r2SCAN run on Fr2Zn2Te3 [C2/m], (0 1 0) surface plane, t_film = 11.2 Å (remark: doubtful: the cell's symmetry or starting geometry may have kept it from a lower structure) finished: surface energy = 0.15 J m-2
r2SCAN+rVV10 run on Sc3FeGa3Sn2 [P-62m], (10-10) surface plane, t_film = 12.0 Å finished: surface energy = 1.22 J m-2
HSE06 run on Mg2Zn2Se3Te [Cm], (0 1 0) surface plane, t_film = 4.2 Å finished: surface energy = 0.30 J m-2
HISS run on CaPbO3 [Pnma], (1 0 0) surface plane, t_film = 11.8 Å (remark: doubtful: it includes the strain energy of another functional's geometry) finished: surface energy = 1.11 J m-2